Computed values

formula; symmetry; system; method; remark; result
In4Sb2AsP; P-42m; -; LDA; doubtful: it includes the strain energy of another functional's geometry; heat of formation -0.09 eV per atom
LaAgO2; P-6m2; -4.5% biaxial strain in the (0001) plane; PW91; doubtful: it includes the strain energy of another functional's geometry; elastic strain energy 36.84 meV per atom